Calculated properties

rMS-RPBEl gives cubic palladium phosphide sulfide (001) (P213) (film thickness 14.5 Å) a mean density of states in a window of roughly ±0.2 eV centred on E_F of 0.337 states/eV per atom.
r²SCAN+D3(BJ) gives a sheet of CaS2O6 (R3) (2 layers) (remark: doubtful) a valence band maximum below the vacuum level of 8.54 eV.
PET-OMat-S (machine-learned potential) predicts that orthorhombic MgHf5Ir6 (Immm) has a frequency of the lowest Γ-point optical mode (negative values denote imaginary frequencies) of 47.78 cm⁻¹.
AM05 predicts that tetragonal Ca2Zn3GaGe4 (P-4m2) has a mean density of states in a window of roughly ±0.4 eV centred on E_F of 0.244 states/eV per atom.
PET-OMat-S (machine-learned potential) gives orthorhombic ordered Hf2In0.25Ga0.75C (Imm2) a cell volume per atom of 16.8 Å³ per atom.
HISS gives a Bi-on-vanadium substitution (Bi_V) in a sheet of TiV2Se6 (1 out of 6) (remark: doubtful: this k-mesh is coarse for a metal) a WF of 5.83 eV.
r2SCAN gives a Ru-on-Fe substitution (Ru_Fe) in trigonal FeCo4 (P-3m1) (dopant: Ru, 25%) a unit-cell parameter a of 2.501 Å, a c lattice constant of 20.50 Å, an average distance from the dopant site to its 12 nearest neighbors of 2.551 Å and a change in cell volume per atom of 1.236 %.
HSE06 predicts that monoclinic ScBiO3 (001) (P21/c) (film thickness 7.5 Å) has an electron affinity χ of 2.00 eV.